HfNi7 (space group Fm-3m, cubic), elements: metals / r2SCAN / minimum anti-site pair energy -1.27 eV
SrAl2C2 (space group Fddd, orthorhombic) / r2SCAN / minimum anti-site pair energy 6.26 eV
Mn7Co (space group Im-3m, cubic) / r2SCAN / minimum anti-site pair energy -0.50 eV
SrAu2SnSe4 (space group C2221, orthorhombic), elements: metals / r2SCAN / minimum anti-site pair energy 1.48 eV
Sc5Si3 (space group P63/mcm, hexagonal), elements: metals / r2SCAN (remark: another defect is cheaper) / minimum anti-site pair energy 4.72 eV
KRaZrSbO6 (space group P4/nmm), elements: metals / r2SCAN / minimum anti-site pair energy 0.15 eV
ScCo2Sb (space group Fm-3m, cubic), elements: metals / r2SCAN / minimum anti-site pair energy 3.07 eV
GeOsSe (space group Pmn21, orthorhombic), elements: metals / r2SCAN / minimum anti-site pair energy 4.70 eV
NbNi2Te3 (space group P21/m, monoclinic) / r²SCAN+rVV10 (remark: another defect is cheaper) / minimum anti-site pair energy 1.78 eV
copper strontium tin selenide (SrCu2SnSe4) (space group Ama2, orthorhombic), elements: metals / r2SCAN / minimum anti-site pair energy 1.41 eV
Sr2BeSb2 (space group Pnma, orthorhombic) / r²SCAN+rVV10 (remark: another defect is cheaper) / minimum anti-site pair energy 3.16 eV
Y3Ir3Al (space group Cmcm, orthorhombic), elements: metals / r2SCAN / minimum anti-site pair energy 1.75 eV
CsCdAs (space group P4/nmm) / r²SCAN+rVV10 / minimum anti-site pair energy 3.54 eV
Mg2ZrN2 (space group P-3m1, trigonal) / r²SCAN+rVV10 / minimum anti-site pair energy 0.65 eV
Cs2AsTe3 (space group P21/c) / r²SCAN+rVV10 / minimum anti-site pair energy 0.76 eV
RbAg2VSe3S (space group P1, triclinic), elements: metals / r2SCAN / minimum anti-site pair energy 1.14 eV
half-Heusler HfRhAs (space group F-43m), elements: metals / r2SCAN (remark: another defect is cheaper) / minimum anti-site pair energy 5.27 eV
FeSi (space group Pm-3m), elements: metals / r2SCAN / minimum anti-site pair energy 3.96 eV
HfSb (space group P213, cubic), elements: metals / r2SCAN / minimum anti-site pair energy 4.18 eV
Ra2InSb2F (space group P42/mcm), elements: metals / r²SCAN+rVV10 / minimum anti-site pair energy 2.78 eV
Fe2Ag3B (space group P21/m), elements: metals / r2SCAN / minimum anti-site pair energy 1.21 eV
Ba2Pt (space group P42/mnm, tetragonal), elements: metals / r2SCAN (remark: another defect is cheaper) / minimum anti-site pair energy 6.30 eV
strontium monosilicide (SrSi) (space group P212121, orthorhombic), elements: metals / r2SCAN (remark: another defect is cheaper) / minimum anti-site pair energy 3.56 eV
Heusler Co2FeGe (space group Fm-3m), elements: metals / r2SCAN / minimum anti-site pair energy 0.90 eV
titanium aluminide (TiAl) (space group C2/m, monoclinic), elements: metals / r2SCAN / minimum anti-site pair energy 0.32 eV
Th2Co14B (space group P42/mnm), elements: metals / r2SCAN / minimum anti-site pair energy 1.73 eV
TiMnP (space group Pnma), elements: metals / r2SCAN / minimum anti-site pair energy 1.91 eV
Nb16Co15Ge16 (space group Pmm2) / r2SCAN / minimum anti-site pair energy 3.23 eV
RuSi2 (space group Cmce, orthorhombic), elements: metals / r2SCAN / minimum anti-site pair energy 2.95 eV
CuIn2AsSe2 (space group I-4m2, tetragonal) / r²SCAN+rVV10 / minimum anti-site pair energy 0.40 eV
Ca4Bi2O (space group I4/mmm), elements: metals / r2SCAN (remark: another defect is cheaper) / minimum anti-site pair energy 7.08 eV
PaCo4Te (space group R3m), elements: metals / r2SCAN / minimum anti-site pair energy 0.64 eV